Computed values

## wurtzite AlN co-doped with Mg (16.7% of cation sites) and Ge (16.7% of cation sites), fully relaxed Al32Mg8Ge8N48 supercell, one special quasi-random structure
r²SCAN results
remark: the same calculation in r2SCAN+rVV10 missed its lab check
basal-plane high-frequency permittivity ε_∞,11, 3 ∥ c: 4.43
optical dielectric constant along the c-axis: 4.61

## wurtzite Al0.67Sc0.33N with Ga on 8.33% of the cation sites, (0001) film at 0% biaxial strain, one quasi-random Al28Sc16Ga4N48 cell
r²SCAN results
remark: the same calculation in r2SCAN+rVV10 missed its lab check
basal-plane high-frequency permittivity ε_∞,11, 3 ∥ c: 5.04
optical dielectric constant along the c-axis: 5.28

## wurtzite Al0.83Sc0.17N with In on 16.7% of the cation sites, stress-free, one quasi-random Al32Sc8In8N48 cell
r2SCAN+rVV10 results
remark: this method missed its lab check
basal-plane high-frequency permittivity ε_∞,11, 3 ∥ c: 4.98
optical dielectric constant along the c-axis: 5.19

## wurtzite Al0.67Sc0.33N with B on 8.33% of the cation sites, (0001) film at +3% biaxial strain, one quasi-random Al28Sc16B4N48 cell
PBEsol results
remark: the same calculation in r2SCAN+rVV10 missed its lab check
basal-plane high-frequency permittivity ε_∞,11, 3 ∥ c: 5.67
optical dielectric constant along the c-axis: 6.13